When the v_{As} defect in chalcopyrite GaAlAs2 (in the growth limit that most favours this defect) is calculated with r2SCAN with HSE06 band edges (remark: further charges may be stable), the E_form at the VBM (q = -3) is 7.65 eV.